Compound & Symmetry & Method & Remark & Result \\
\hline
ML WS$_2$ in contact with Y(0001) & - & r2SCAN+rVV10 with HSE06 band edges & this method failed a lab check: a barrier's change between two contacts, against spectra & electron Schottky barrier 0.521 eV; hole Schottky barrier 1.55 eV \\
interface of GaSb with Ga$_{0.5}$Al$_{0.5}$Sb, coherently strained to (001)-oriented In$_{0.1875}$Ga$_{0.8125}$Sb & - & HSE06 + spin-orbit coupling & - & CBO (second layer relative to the first layer) 0.458 eV; VBO (first layer relative to the second layer) 0.255 eV; calculated band gap E$_g$ of the first layer 0.417 eV; calculated band gap E$_g$ of the second layer 1.13 eV \\
CuBr(110) on top of monoclinic Ga$_2$O$_3$(100) & - & r2SCAN+rVV10 & - & ideal work of separation 0.221 J/m2; minimum interfacial distance 1.98 Å; interfacial dipole shift 0.344 eV \\
Pt(111) on top of HfB$_{12}$(111), fit 2 & - & r2SCAN+rVV10 & - & ideal work of separation 5.04 J/m2; minimum interfacial distance 2.02 Å; contact potential difference 0.370 eV \\
BaMg$_2$As$_2$(10$\bar{1}$1) grown on CuScS$_2$(11$\bar{2}$0) & - & r2SCAN+rVV10 with HSE06 band edges & - & VBO (film relative to the substrate) 0.354 eV; CBO (film relative to the substrate) 0.0787 eV \\
AuZn(110) deposited on Li$_2$CN$_2$(213) & - & r2SCAN+rVV10 with HSE06 band edges & this method failed a lab check: a barrier's change between two metals on one substrate & electron Schottky barrier 2.78 eV; hole Schottky barrier 2.14 eV \\
cubic GaN(110) on top of SrTiO$_3$(110) & - & r2SCAN+rVV10 & - & ideal work of separation 1.52 J/m2; minimum interfacial distance 1.85 Å; interfacial dipole shift 0.871 eV \\
PtSeS/SnS van der Waals heterostructure & - & r2SCAN+rVV10 with HSE06 band edges & this method failed a lab check: barrier for holes & VBO (bottom layer relative to the top layer) 1.12 eV \\
ZrTi2O & Cmmm & DFT-r2SCAN & - & smallest commensurate supercell area on 4H-SiC(0001) with strain ≤ 2% 115 Å²; misfit strain for the best simple match to 4H-SiC(0001) 9.2 % \\
AgGaS$_2$(101) grown on AlInP$_2$(100) [zincblende (110)] & - & r2SCAN+rVV10 with HSE06 band edges & - & VBO (film relative to the substrate) -0.334 eV; CBO (film relative to the substrate) -0.249 eV \\
PtSb(10$\bar{1}$0) on top of Pd$_2$Si(10$\bar{1}$0) & - & r2SCAN+rVV10 & - & minimum interfacial distance 2.34 Å; contact potential difference -0.0513 eV \\
4H-SiC/amorphous La$_{0.9}$Hf$_{0.1}$O$_{1.55}$ interface & - & DFT-r2SCAN & a learned potential made the glass & dielectric film density 6.41 g/cm3; electronic dielectric constant of the gate insulator 4.19 \\
orthorhombic Fe$_3$In & Pmmn & DFT-r2SCAN & - & volume per atom 14.2 Å³/atom \\
orthorhombic MnFeGa(013) slab & Pnma & DFT-r2SCAN & - & specific surface energy 1.82 J/m2 \\
I-42d CuAlSe2(110) on P4/nmm SnO(001) & - & r2SCAN+rVV10 with HSE06 band edges & - & VBO (film relative to the substrate) -0.622 eV; CBO (film relative to the substrate) 1.45 eV \\
Xe(111) on top of InP(111)A, fit 4 & - & r2SCAN+rVV10 & - & ideal work of separation 0.219 J/m2; minimum interfacial distance 4.18 Å; interfacial dipole shift -0.221 eV \\